crystal & symmetry & case & theory & energy of formation [eV/atom] \\
\hline
Hf2 N6 Nb1 V1 Zr2 & P3m1 & superlattice, 2/2 stacking & PET-OMat-S (machine-learned potential) & -1.53 \\
B2 CrFe & - & superlattice, 1/1 stacking & SevenNet-0 (machine-learned potential) & 0.01 \\